Simulation summary

With PET-OMat-S (machine-learned potential), we obtain for V₃C₂ in R-3c (remark: without LO-TO splitting) a maximum zone-center phonon frequency (no LO-TO splitting) of 703 cm^-1.